Compound & Space group & System & Theory & Remark & Surface formation energy [J m⁻²] \\
\hline
orthorhombic Cs$_{2}$Cu$_{2}$SSe & Amm2, no. 38 & (010) facet, 8.0 Å slab & HSE12s & doubtful: it includes the strain energy of another functional's geometry & 0.28 \\
YAu2In & P63/mmc & (10-10) surface, 12.2 Å film & DFT-HSE06 & doubtful: it includes the strain energy of another functional's geometry & 1.32 \\
hexagonal EuAuAs & P6$_{3}$/mmc, no. 194 & (11$\bar{2}$0) facet, 8.8 Å slab & DFT-PBEsol & - & 0.97 \\
beta-PtO2 & Pnnm & (110) surface, 15.9 Å film & DFT-HSE06 & doubtful: it includes the strain energy of another functional's geometry & 1.74 \\
trigonal BaRu$_{2}$O$_{6}$ & P$\bar{3}$1m, no. 162 & (11$\bar{2}$0) facet, 7.9 Å slab & DFT-r2SCAN & - & 0.70 \\
trigonal TaNb$_{2}$VC$_{2}$ & P3m1, no. 156 & (11$\bar{2}$0) facet, 9.2 Å slab & r2SCAN+SOC & doubtful: it includes the strain energy of another functional's geometry & 3.29 \\
hexagonal Sc$_{2}$AsTe & P6$_{3}$/mmc, no. 194 & (11$\bar{2}$0) facet, 9.8 Å slab & PET-MAD-S 1.6 (machine-learned potential) & - & 1.10 \\
MgLu2TiO6 & R-3 & (11-20) surface, 8.1 Å film & DFT-r2SCAN & - & 1.23 \\
Co4PdNi & P-6m2 & (11-20) surface, 6.3 Å film & DFT-r2SCAN & - & 2.18 \\
PtCoGe & P3m1 & (11-20) surface, 4.0 Å film & HSE12s & doubtful: it includes the strain energy of another functional's geometry & 0.45 \\
monoclinic TiGeO$_{4}$ & C2/m, no. 12 & (110) facet, 10.5 Å slab & DFT-r2SCAN & - & 0.74 \\
PdNi4S8 & F-43m & (001) surface, 4.7 Å film & DFT-HSE06 & doubtful: it includes the strain energy of another functional's geometry & 0.29 \\
tetragonal Y$_{2}$Pt$_{2}$Sn & P4/mbm, no. 127 & (100) facet, 11.4 Å slab & MACE-MPA-0 (machine-learned potential) & - & 1.25 \\
rhombohedral Na$_{3}$LaCl$_{6}$ & R$\bar{3}$, no. 148 & (11$\bar{2}$0) facet, 10.5 Å slab & mBEEF & doubtful: it includes the strain energy of another functional's geometry & 0.31 \\
tetragonal Zr$_{5}$Zn & P4/mmm, no. 123 & (110) facet, 8.9 Å slab & HSEsol & doubtful: it includes the strain energy of another functional's geometry & 1.73 \\
Cs2CrF6 & Fm-3m & (110) surface, 6.3 Å film & PBEsol+SOC & doubtful: it includes the strain energy of another functional's geometry & 0.14 \\